{"formula": "ZrNbN", "sg": "P4/mmm, #123", "xc": "r2SCAN", "formation energy [eV/atom]": -1.28}
{"formula": "Sr4La4Al6WSiO24", "sg": "P4mm, #99", "xc": "r2SCAN", "bulk modulus [GPa]": 196}
{"formula": "B2AsP", "sg": "P-4m2, #115", "xc": "r2SCAN", "formation energy [eV/atom]": -0.28}
{"formula": "Tm2ZnO2Cl4", "sg": "P-3m1", "xc": "r²SCAN+D4", "remark": "4f moments left out", "net magnetic moment [μB/atom]": 0.00}